Calculations on largely disordered LuTi in contact with amorphous ZrO₂, interfacial oxygen 4.5 nm⁻² with r²SCAN (remark: a learned potential made the glass; this method failed its lab check) yield an effective work function (EWF) of 3.431 eV.

With r2SCAN with HSE06 band edges, we obtain for CdPt in contact with amorphous Al₂O₃ (remark: a learned potential made the glass; doubtful) a p-type SBH of 3.935 eV.

Calculations on Au (111) on LiF (001) with r2SCAN+rVV10 (remark: this method failed a lab check: a work of adhesion's change between two substrates) yield an interfacial work of separation of 0.40 J/m2, a work of adhesion W_ad (at most 2γ_metal) of 0.40 J/m2 and a contact angle of 132 °.

With HSE06 with spin–orbit coupling, we obtain for In0.25Al0.75As/GaAs0.4375Sb0.5625 on InP(001) a ΔE_c (second layer relative to the first layer) of -0.268 eV, a ΔE_v (first layer relative to the second layer) of -0.793 eV, a theoretical E_g(first layer) of 1.753 eV and a theoretical E_g(second layer) of 0.693 eV.

Calculations on Cr3Ga on O-terminated diamond(111) with r²SCAN yield an interfacial energy of -4.13 J/m2.

With r2SCAN+rVV10, we obtain for the cubic TaN (100)/Ag₂BaSnS₄ (001) interface (remark: this method failed a lab check: work of separation) an interfacial work of separation of 1.18 J/m2.

Calculations on AlN (0001̄) covered by PdSn₃ with r2SCAN with HSE06 band edges (remark: this method failed its lab check) yield an n-type SBH of 2.82 eV and a p-type SBH of 2.79 eV.

With r2SCAN+rVV10 with HSE06 band edges, we obtain for Cu(001) on Al2SiO5(101) (andalusite structure) an n-type SBH of 2.87 eV.

Calculations on I4/mcm BaTe2(101) on Fm-3m NaBr(110) with r2SCAN+rVV10 yield an interfacial work of separation of 0.55 J/m2, a d_min (film–substrate) of 3.04 Å and an interface dipole of -0.10 eV.

With r2SCAN+rVV10 with HSE06 band edges, we obtain for a film of KAgO (110) on BaH₂ (001) a ΔE_v (film relative to the substrate) of -0.35 eV and a ΔE_c (film relative to the substrate) of -1.27 eV.

With r2SCAN+rVV10, we obtain for the CaMg₂N₂ (101̄1)/ZnWO₄ (010) interface an interfacial work of separation of 1.03 J/m2, a d_min (film–substrate) of 1.97 Å and an interface dipole of -1.09 eV.

Calculations on In₂AsP (001) covered by NiSi₂ with r2SCAN with HSE06 band edges (remark: this method failed a lab check: a barrier's change between two contacts on one III–V crystal; this method failed a lab check: a barrier's change between two nitrides or other such compounds on Si or Ge) yield an n-type SBH of 0.16 eV and a p-type SBH of 0.59 eV.

With r2SCAN+rVV10 with HSE06 band edges, we obtain for P-3m1 Co2AlSi2(01-11) on Pnma YScO3(001) (remark: this method failed a lab check: a barrier's change between two metals on one substrate) an n-type SBH of 2.74 eV and a p-type SBH of 3.56 eV.

Calculations on P41212 TeO2(100) on Ibam Ba2ZnBi2(010) with r2SCAN+rVV10 with HSE06 band edges yield a ΔE_v (film relative to the substrate) of -2.97 eV and a ΔE_c (film relative to the substrate) of 1.13 eV.

Calculations on P3221 SiO2(10-10) on Fm-3m NiSi2(110) with r2SCAN+rVV10 (remark: an idealized interface; this method failed its lab check) yield a static (relaxed-ion) inverse interfacial capacitance of -1.7 m²/F and an extra SiO₂-equivalent thickness with electronic and lattice screening of -0.6 Å.

Calculations on the ScF₃ (110)/HfS₂ (0001) interface with r2SCAN+rVV10 yield an interfacial work of separation of 0.15 J/m2, a d_min (film–substrate) of 3.01 Å and an interface dipole of 0.63 eV.

With r2SCAN+rVV10 with HSE06 band edges, we obtain for a film of Sb₂S₃ (100) on Gd₂O₃ (110) (remark: 4f levels left out) a ΔE_v (film relative to the substrate) of 1.66 eV and a ΔE_c (film relative to the substrate) of -1.94 eV.

With r²SCAN, we obtain for zinc substitution for indium at the TiN(001)/InP(001) interface (1.43×10¹⁴ cm⁻²) (remark: a nearly equal site gives another shift; the Fermi level reaches a band edge; an idealized interface; this method failed its lab check on Si and Ge) a ΔSBH for electrons (doped − undoped) of 0.67 eV.

With HSE06 with spin–orbit coupling, we obtain for the interface of GaP₀.₈₁₂₅Sb₀.₁₈₇₅ with AlAs on AlAs(110) a ΔE_c (second layer relative to the first layer) of -0.092 eV, a ΔE_v (first layer relative to the second layer) of 0.588 eV, a theoretical E_g(first layer) of 1.497 eV and a theoretical E_g(second layer) of 1.992 eV.

Calculations on I23 Bi12SiO20(100) on F-43m GaN(100) with r2SCAN+rVV10 yield an interfacial work of separation of 2.86 J/m2, a d_min (film–substrate) of 1.84 Å and an interface dipole of -3.77 eV.

With r2SCAN+rVV10, we obtain for Pm-3m YPd3(111) on P63/mmc InGaO3(0001) (remark: this method failed a lab check: work of separation) an interfacial work of separation of 1.99 J/m2.

Calculations on Rh₃Mn in contact with amorphous Al₂O₃ with r²SCAN (remark: a learned potential made the glass; this method failed a lab check: effective work function on HfO₂) yield an effective work function (EWF) of 4.605 eV.

With r2SCAN+rVV10 with HSE06 band edges, we obtain for 1L-ZrSe₃ supported on Mg (0001) (remark: the sheet didn't stay whole; this method failed a lab check: a barrier's change between two contacts, against spectra) an n-type SBH of 0.148 eV and a p-type SBH of 1.076 eV.

Calculations on Pmmn Cu3Sn(100) on Cmc21 Gd3GaO6(110) with r2SCAN+rVV10 yield a d_min (film–substrate) of 2.07 Å and an interface dipole of 1.65 eV.

With r2SCAN+rVV10 with HSE06 band edges, we obtain for a film of Ge (110) on LiO (101̄0) a ΔE_v (film relative to the substrate) of 1.80 eV and a ΔE_c (film relative to the substrate) of -1.89 eV.

With r²SCAN, we obtain for HfSi on Si(111), with segregated Mg an interfacial energy of 1.00 J/m2.

With r2SCAN+rVV10, we obtain for the Sr₂Si (010)/KPrTe₂ (0001) interface an interfacial work of separation of 0.41 J/m2, a d_min (film–substrate) of 3.23 Å and an interface dipole of 2.16 eV.

Calculations on a film of CuInS₂ (110) on BeTe (110) with r2SCAN+rVV10 with dielectric-dependent hybrid r2SCAN band edges yield a ΔE_v (film relative to the substrate) of -0.18 eV.

With r2SCAN+rVV10 with HSE06 band edges, we obtain for Mo (110) on baddeleyite-structured ZrO₂ (1̄11) an n-type SBH of 1.35 eV.

Calculations on the NbC (100)/Li₂O (111) interface with r2SCAN+rVV10 yield a d_min (film–substrate) of 2.10 Å and an interface dipole of 1.65 eV.

Calculations on AlGaN₂ (101̄0) covered by NiSi with r2SCAN with HSE06 band edges (remark: this method failed its lab check) yield an n-type SBH of 1.39 eV and a p-type SBH of 2.79 eV.

Calculations on In0.0625Al0.9375As0.5625P0.4375/GaAs0.4375P0.5625 on GaAs0.5P0.5(001) with HSE06 with spin–orbit coupling yield a ΔE_c (second layer relative to the first layer) of 0.472 eV, a ΔE_v (first layer relative to the second layer) of -0.427 eV, a theoretical E_g(first layer) of 1.948 eV and a theoretical E_g(second layer) of 1.994 eV.